First-principles data

We ran HSE06 on the Sn(Ga)-Cd(Ga) associate in wurtzite gallium nitride (charge +1, spin 1/2, about Cs symmetry, nucleus: Cd with 4 N at 2.13 to 2.25 Å, part of the defect, 2.25 Å from the atom with the most spin) (remark: the isotropic part lacks core polarization) and found that its smallest-magnitude principal value of the ¹¹¹Cd hyperfine tensor is 319 MHz, its middle-magnitude eigenvalue of the ¹¹¹Cd hyperfine tensor A is 470 MHz and its ¹¹¹Cd principal hyperfine coupling of largest magnitude is 477 MHz.